crystal; space group; system; functional; remark; result; expt.
orthorhombic FeS₂; -; -; GW (G0W0 from PBE); -; computed VBM–CBM gap 0.74 eV; -
SiC; Pmm2, orthorhombic; +1.5% biaxial strain in the (100) plane; GGA-PBE; -; computed VBM–CBM gap 0.00 eV; unstrained SiC (2H, P63mc): band gap = 3.33 eV (indirect, exciton gap)
NbZrO₄; Pc, monoclinic; -; GGA-PBE; -; density of states within about 0.4 eV of the Fermi energy 0.439 states/eV per atom; -
YFe2; Fd-3m; -; SevenNet-0 (machine-learned potential); -; mean atomic volume 16.2 Å^3/atom; -
B19 TiPd; Pmma, orthorhombic; +4.5% uniaxial strain along [010], other dimensions held; GGA-PBE; -; lowest q = 0 optical phonon frequency ν_opt (minus sign if imaginary) 73.54 cm⁻¹; -
Ba₃ZrHf₂O₉; P4/mmm, tetragonal; +1% biaxial strain in the (001) plane, other dimensions held; GGA-PBE; -; CBM effective mass 0.51 mₑ; -
MnNi₂V₃O₉; Cmc2₁, orthorhombic; -; r²SCAN; -; largest on-site spin moment 3.750 μB; -
CdSnGe2O7; C2; -2.4% biaxial strain in the (001) plane, other dimensions held; r2SCAN+rVV10; -; CBM effective mass 0.29 mₑ; -
ScTiO3; Pm-3m; at 4 GPa; SevenNet-l3i5 (machine-learned potential); -; mean atomic volume 11.2 Å^3/atom; -
4H-Ge; -; started as P63/mmc; DFT-LDA; -; "elastic stiffness constant C44 46.94 GPa; ν_VRH 0.200; empirical Vickers hardness estimate 8.343 GPa; speed of sound (longitudinal, polycrystalline) 5.159 km/s; transverse acoustic velocity vT in polycrystalline form 3.160 km/s; Debye characteristic temperature from elastic data 371.8 K"; "Ge (Fd-3m): microindentation hardness = 800 kgf/mm² (single crystal), longitudinal speed of sound = 5400 m/s (low frequency), transverse speed of sound = 3.1 km/s (293 K), Debye temperature = 362 K (value at 0 K); Ge (diamond, Fd-3m): Poisson's ratio = 0.27 (300 K)"
Li5Cl4Br; Immm; +1.2% biaxial strain in the (010) plane; GGA-PBEsol; -; "E(ε) − E(0) 0.831 meV per atom; mean biaxial stress (tension positive) 0.750 GPa"; -
Ta₃Ru₂Rh₂Co₅; Pmm2, orthorhombic; +3% biaxial strain in the (001) plane; r2SCAN+rVV10; -; density of states within about 0.4 eV of the Fermi energy 0.920 states/eV per atom; -
AuCu₅Sn₄Bi₂; Cm, monoclinic; -1.5% biaxial strain in the (001) plane; r²SCAN; doubtful; E(ε) − E(0) 4.803 meV per atom; -
Sc₅InN₆; C2/m, monoclinic; -0.5% biaxial strain in the (100) plane; WC; -; computed minimum direct band gap 1.169 eV; -
WS2; -; sheet, -0.5% biaxial strain in its plane; GGA-PBE; -; "hole conductivity effective mass (directional harmonic mean) 0.416 mₑ; E(ε) − E(0) 0.852 meV per atom; average in-plane stress σ2D (+ tensile, − compressive) -0.922 N/m"; -
ordered Ta₀.₂₅Nb₀.₇₅O₂; P2/m, monoclinic; -; GGA-PBEsol; -; density of states within about 0.4 eV of the Fermi energy 0.444 states/eV per atom; -
Cs₂N₂O₃S₃; Pm, monoclinic; -; GGA-PBEsol; -; hole conductivity effective mass (directional harmonic mean) 2.890 mₑ; -
SnTiS₂Se₂; P3m1, trigonal; -; rVV10; without LO-TO splitting; highest phonon wavenumber at q = 0 (without LO–TO splitting) 319 cm⁻¹; -
CoAuAgPb; R3̄m, rhombohedral; at 5 GPa; GGA-PBE; -; net spin moment 0.34 μB/atom; -
InCuO; Cmme, orthorhombic; -; WC; -; density of states within about 0.4 eV of the Fermi energy 0.165 states/eV per atom; -
HfNbO₄; C2/m, monoclinic; -; GGA-PBE; -; mean atomic volume 13.5 Å^3/atom; -
CaHfTa2O8; P2; -2.4% uniaxial strain along [001], other dimensions held; PET-OMAD-S (machine-learned potential); -; "E(ε) − E(0) 5.852 meV per atom; σ_uniaxial (tensile > 0) -6.449 GPa"; -
Bi₂Te₃; R3̄m, rhombohedral; -1.2% biaxial strain in the (0001) plane; PBE+D3; -; "E(ε) − E(0) 2.084 meV per atom; mean biaxial stress (tension positive) -0.811 GPa"; -
Ge₂SiC; P3m1, trigonal; at 1.5 GPa; GFN1-xTB (tight binding); -; "density of states within about 0.2 eV of the Fermi energy 0.449 states/eV per atom; average vF 5.319 10⁵ m/s"; -
LiAgO; I4/mmm, tetragonal; started as I-4m2; GGA-PBE; -; energy per atom referenced to the R3m structure -221.7 meV per atom; -
wurtzite AlN; -; -; GW (G0W0 from PBE); -; computed minimum direct band gap 5.653 eV; band gap = 6.0 eV (wurtzite, 300 K)
B₆N₅As; Amm2, orthorhombic; -; PBE+D3(BJ); -; mean atomic volume 10.1 Å^3/atom; -
wurtzite InSb; P6₃mc, hexagonal; started as Cmc21; PET-MAD-S 1.6 (machine-learned potential); -; formation enthalpy -0.23 eV per atom; InSb (zincblende, F-43m): formation enthalpy = -30.5 kJ/mol (300 K)
Pb₄Sb₂O; I4/mmm, tetragonal; -; GGA-PBEsol; -; formation enthalpy -0.26 eV per atom; -
SnO; Pmn21; -0.5% uniaxial strain along [001]; PBE+D3(BJ); -; "E(ε) − E(0) 0.070 meV per atom; σ_uniaxial (tensile > 0) -0.063 GPa"; -
Cr₂Sn₂O₇; I4₁/amd, tetragonal; -; r²SCAN; -; largest on-site spin moment 3.040 μB; -
Sr2TiVTe6; P-3m1; -; GGA-PBE; -; mean atomic volume 31.2 Å^3/atom; -